## CH3CO on Zn-precovered Ir(111) (15.5 Zn/nm²), slab area 1.03 × 10⁻¹⁴ cm² per cell
rev-vdW-DF2 results
shortest interfacial C–Zn bond, adsorbate C to surface Zn: 2.04 Å
shortest interfacial O–Zn bond, adsorbate O to surface Zn: 2.13 Å
intra-adsorbate C–H bond length: 1.10 Å
C–C bond length in the adsorbate: 1.50 Å
intra-adsorbate C–O bond length: 1.25 Å